one absorbed water molecule (undissociated or split into a hydroxyl pair) in amorphous InGaZnO4 at a reduced mass density of 4.75 g/cm³, at a site beside a void where it rests at charge 0 as two hydroxyls, with O bonded to In at 2.08 Å, In at 2.10 Å, and O bonded to In at 2.03 Å by DFT-r2SCAN (remark: a learned potential made the glass; not checked against measurements, and a related check on crystals missed; one site in one model) -> energy of the hydroxyl pair with respect to the undissociated molecule -0.39 eV
one added water molecule (whole or as two hydroxyls) in amorphous Ga-Zn oxide (Ga:Zn = 1:1), at a site beside a void where it rests at charge 0 as two hydroxyls, with O bonded to Zn at 2.10 Å, Zn at 2.16 Å, Ga at 2.16 Å, and O bonded to Ga at 1.88 Å, Zn at 2.17 Å, Zn at 2.44 Å by DD-PBE0 (remark: a learned potential made the glass; not checked against measurements, and a related check on crystals missed; one site in one model) -> energy of the hydroxyl pair with respect to the undissociated molecule -0.39 eV
one absorbed water molecule (undissociated or split into a hydroxyl pair) in an amorphous oxide with cation ratio In:Ga:Zn = 2:1:1, at a site beside a void where it rests at charge 0 as two hydroxyls, with O bonded to Ga at 1.86 Å, Zn at 1.95 Å, and O bonded to Ga at 2.03 Å, Zn at 2.05 Å, In at 2.21 Å by DFT-HSE06 (remark: a learned potential made the glass; not checked against measurements, and a related check on crystals missed; one site in one model) -> energy of the hydroxyl pair with respect to the undissociated molecule -0.65 eV
one added water molecule (whole or as two hydroxyls) in amorphous Ga-Zn oxide (Ga:Zn = 5:1), at a site beside a void where it rests at charge 0 as two hydroxyls, with O bonded to Ga at 1.97 Å, Ga at 2.08 Å, Ga at 2.11 Å, and O bonded to Ga at 1.86 Å, Ga at 2.15 Å by DD-PBE0 (remark: a learned potential made the glass; not checked against measurements, and a related check on crystals missed; one site in one model) -> energy of the hydroxyl pair with respect to the undissociated molecule -0.19 eV
one absorbed water molecule (undissociated or split into a hydroxyl pair) in an amorphous oxide with cation ratio In:Ga:Zn = 3:2:1, at a site beside a void where it rests at charge 0 as two hydroxyls, with O bonded to In at 2.19 Å, In at 2.27 Å, In at 2.38 Å, and O bonded to Ga at 1.96 Å, Ga at 2.02 Å by DD-PBE0 (remark: a learned potential made the glass; not checked against measurements, and a related check on crystals missed; one site in one model) -> energy of the hydroxyl pair with respect to the undissociated molecule -0.12 eV
one added water molecule (whole or as two hydroxyls) in amorphous In-Zn oxide (In:Zn = 1:1), mean over sites beside voids by DD-PBE0 (remark: a learned potential made the glass; not checked against measurements, and a related check on crystals missed) -> energy of the hydroxyl pair with respect to the undissociated molecule -0.67 eV